r²SCAN run on CuNiSbS3 (P212121), -1% biaxial strain in the (001) plane finished: longest distance from Cu to its first shell of neighbours = 2.276 Å, strain normal to the (001) plane = 0.799 %
r²SCAN run on Sr2Cu2O5 (Pbam), +1.2% uniaxial deformation along [100] finished: longest distance from Cu to its first shell of neighbours = 2.098 Å, mean transverse strain = -0.310 %
r²SCAN run on RuNiCu (Imm2), +1.6% uniaxial deformation along [010] finished: longest distance from Cu to its first shell of neighbours = 2.598 Å, mean transverse strain = -0.620 %
r²SCAN run on Cu2HgGeSe2Te2 (Amm2), +2.4% uniaxial deformation along [100] finished: longest distance from Cu to its first shell of neighbours = 2.590 Å, mean transverse strain = -0.795 %
r²SCAN run on YSc3Pd8Cu4 (Immm), -1.5% uniaxial deformation along [001] finished: longest distance from Cu to its first shell of neighbours = 2.901 Å, mean transverse strain = 0.498 %
r²SCAN run on Cu3InSn3Bi (Pmm2), pressurized to 3 GPa finished: longest distance from Cu to its first shell of neighbours = 2.819 Å, change in volume = -4.882 %
r²SCAN run on La2Cu2O5 (Pbam), biaxially strained by -1.6% in the (100) plane finished: longest distance from Cu to its first shell of neighbours = 1.960 Å, strain normal to the (100) plane = 2.073 %
r²SCAN run on Ca3RhCu (P21/m), biaxially strained by +1.6% in the (100) plane finished: longest distance from Cu to its first shell of neighbours = 2.348 Å, strain normal to the (100) plane = -1.654 %
r²SCAN run on BaCu2P2 (P4/nmm), biaxially strained by +3% in the (001) plane (remark: doubtful) finished: longest distance from Cu to its first shell of neighbours = 2.570 Å
r²SCAN run on MgCu2O3 (Pmmn), -1% uniaxial deformation along [100] finished: longest distance from Cu to its first shell of neighbours = 2.001 Å, mean transverse strain = 0.424 %
r²SCAN run on In2Cu3SnSb3 (Cm), +1.5% uniaxial deformation along [010] finished: longest distance from Cu to its first shell of neighbours = 2.998 Å, mean transverse strain = -0.749 %
r²SCAN run on BaCu4Se3 (Cmcm), +1.5% biaxial strain in the (100) plane finished: longest distance from Cu to its first shell of neighbours = 2.974 Å, strain normal to the (100) plane = -1.029 %
r²SCAN run on InCuO (P21/m), pressurized to 1.5 GPa finished: longest distance from Cu to its first shell of neighbours = 1.876 Å, change in volume = -3.372 %
r²SCAN run on Ag2AuCu5 (Amm2), pressurized to 5 GPa finished: longest distance from Cu to its first shell of neighbours = 2.735 Å, change in volume = -3.165 %
r²SCAN run on Ba3SrCu4O8 (Cm), +2% biaxial strain in the (010) plane finished: longest distance from Cu to its first shell of neighbours = 2.001 Å, strain normal to the (010) plane = -1.274 %
r²SCAN run on Ag4CuNiSn2 (Pm), +1% uniaxial deformation along [100] finished: longest distance from Cu to its first shell of neighbours = 3.304 Å